Sb2SSeI2 (space group Pmn21), -3% (001) biaxial strain; PBE+D3(BJ); longest I bond length in the first coordination shell 3.154 Å; ε_zz (z normal to the (001) plane) 3.359 %
ordered ZrI1.5Br1.5 (space group Pm), at 0.5 GPa; PBE+D3(BJ); longest I bond length in the first coordination shell 2.896 Å; ΔV/V_0 -3.863 %
SSeI4 (space group Cmmm); rev-vdW-DF2; longest I bond length in the first coordination shell 2.818 Å
ordered InCl0.5I0.5 (space group Amm2), under uniaxial strain of -0.75% in the [010] direction; rev-vdW-DF2; longest I bond length in the first coordination shell 3.321 Å; average Poisson strain 0.301 %